Simulation summary

* intermetallic Ni₈Sn (space group I4/mmm): GGA-PBEsol (remark: without LO-TO splitting) maximum zone-center phonon frequency (no LO-TO splitting) 281 1/cm
* Sc2TeS (space group R3m), +2% biaxial strain in the (11-20) plane, other dimensions held: GGA-PBEsol (remark: without LO-TO splitting) maximum zone-center phonon frequency (no LO-TO splitting) 330 1/cm
* As₂O₂Te (space group I4/mmm): HISS (remark: without LO-TO splitting) maximum zone-center phonon frequency (no LO-TO splitting) 410 1/cm
* CsNO₂ (cesium nitrite) (space group Imm2): GGA-PBEsol (remark: without LO-TO splitting) maximum zone-center phonon frequency (no LO-TO splitting) 1318 1/cm